Calculated properties

Q: What does r²SCAN+SOC give for orthorhombic NiMoSi(100) in #62 (film thickness 8.9 Å)?
A: The specific surface energy is 3.0 J/m2.